MgCdCl₄ in P2/c; GLLB-SC; CBM effective mass: 0.59 mₑ
KO₃Br, slab cut parallel to the (11-20) plane, about 12 Å thick; GGA-PBEsol; E_vac − E_VBM: 6.53 eV
CeCoSn in P4/nmm; PET-OMat-S (machine-learned potential); elastic tensor component C44: 6.98 GPa; Poisson's ratio (Voigt–Reuss–Hill average): 0.345
LiCl in P63mc, (11-20) surface, 9.8 Å film; GGA-PBE; conduction band minimum below the vacuum level: 1.69 eV
Sb8PTe11, sheet; HSE; computed largest eigenvalue gap in the neighborhood of the Fermi level: 0.966 eV; computed electronic gap between occupied and empty levels: 0.000 eV; largest single-site spin moment (m_max): 0.115 μ_B
SnGe7 in Amm2, neutral Ge vacancy (site 3 of 5), 32-atom cell, Sn-rich; GGA-PBE; defect formation energy: 1.29 eV
RuCuAl4 in P4/mmm; GGA-PBEsol; D(E) averaged from about 0.4 eV below to about 0.4 eV above EF: 0.372 states/eV per atom
In₃AlGa₂N₆ in C2/m; PET-OMat-S (machine-learned potential); Voigt–Reuss–Hill shear modulus: 85.60 GPa; Hill-averaged Young's modulus: 221.4 GPa; highest zone-center phonon frequency of the computed cell: 545.4 cm^-1; mixing energy relative to InAlN₂ and InGaN₂ in the R-3m structure: 3.665 meV atom⁻¹
Si₅CGe₄(100) surface in Imm2, 7.5 Å film; r²SCAN (remark: doubtful: it includes the strain energy of another functional's geometry); E_surf: 1.20 J/m^2
Ge-I(111) surface, 16.4 Å film, hydrogen-capped; DFT-LDA; computed minimum vertical band gap: 0.472 eV
CuSnO₂ in P4mm, 2D sheet, 3 layers; rev-vdW-DF2; energy of cleavage: 0.27 J/m^2
MgZnSe2 in R3m, (11-20) surface, 8.1 Å film; RPBE; E_vac − E_VBM: 6.00 eV
RbNaTa₄O₁₂ in F-43m; r²SCAN (remark: doubtful: it includes the strain energy of another functional's geometry); E_form: -2.66 eV/atom
NiAs-type NiTe in P63/mmc, (11-20) surface, 4.0 Å film; GGA-PBEsol; avg. NN distance rNN: 2.488 Å; slab thickness d between the centres of the outermost atoms: 2.493 Å; shortest interatomic distance: 2.488 Å
WMoTe₄ in P-6m2, neutral tellurium vacancy (V_Te) (next to 3 Mo), 24-atom cell; rev-vdW-DF2; computed electronic gap between occupied and empty levels: 0.148 eV
Si₂GeN₄(010) surface in P2₁/m, 7.5 Å film; GGA-PBE; avg. NN distance rNN: 1.715 Å; slab thickness d between the centres of the outermost atoms: 6.544 Å; shortest interatomic distance: 1.613 Å